First-principles data

## Ti₄Au₂Al₃ in I4/mmm
r2SCAN results
B_0: 125 GPa

## LiYMgB₂N₄ in P2/m
r2SCAN results
B_0: 104 GPa

## Ca₃MnN₃ in R-3c
r2SCAN results
B_0: 84 GPa

## LiCa₂Mg₁₂Ni₄AlO₂₀ in Cm
r2SCAN+U+rVV10 results
B_0: 169 GPa

## NiHf₁₅O₃₂ in P1
r2SCAN results
B_0: 219 GPa

## FeNi₂Zn in I4/mmm
r2SCAN results
B_0: 182 GPa

## CuCdAlTe₃ in Cm
r2SCAN+rVV10 results
B_0: 52 GPa

## Ba₃V₂O₇ in I4/mmm
r2SCAN+U results
B_0: 116 GPa

## Zr₆Cu₃P₈ in R-3m
r2SCAN results
B_0: 126 GPa

## Ni₃Pt₂Ga₁₀ in I4/mmm
r2SCAN results
B_0: 127 GPa

## Re₄CN in P-6m2
PBEsol results
B_0: 429 GPa

## HfTi₃C₄ in R-3m
PBEsol results
B_0: 260 GPa

## Ti7Ta2O7N2 in Amm2
r2SCAN results
B_0: 244 GPa

## Zr₂ON₂ in C2/c
PBEsol results
B_0: 208 GPa

## InHf₄S₈ in R-3m
r2SCAN results
B_0: 29 GPa

## Ag₃CrF₆ in R-3c
r2SCAN results
B_0: 39 GPa